How well do first-principles methods describe α-P4S5?

### Formation energy
| source | value | notes |
|---|---|---|
| r2SCAN+D3(BJ)-ATM | -0.252 eV/atom | calculated |
| rVV10 | -0.243 eV/atom | calculated |
| r2SCAN+rVV10 | -0.191 eV/atom | calculated |
| PET-OMAD-S+D3(BJ) (machine-learned potential) | -0.227 eV/atom | calculated |
| the RPA on formation and cohesion (on r2SCAN's orbitals) | -0.19 eV/atom | calculated |
| r2SCAN+D4 | -0.186 eV/atom | calculated |
| DFT (r2SCAN) | -0.2 eV/atom | calculated |
| r2SCAN+D3(BJ) | -0.255 eV/atom | calculated |
| expt. | -72.8 kcal/mol, or -0.351 eV/atom | formation enthalpy, 298 K |

### Density
| source | value | notes |
|---|---|---|
| DFT (r2SCAN) | 2.01 g/cm³ | calculated |
| r2SCAN+rVV10 | 2.2 g/cm³ | calculated |
| r2SCAN+D4 | 2.13 g/cm³ | calculated |
| r2SCAN+D3(BJ) | 2.208 g/cm³ | calculated |
| expt. | 2.17 g/cm³ | α |
| expt. | 2.15 g/cm³ | single crystal, from X-ray data, X-ray Weissenberg |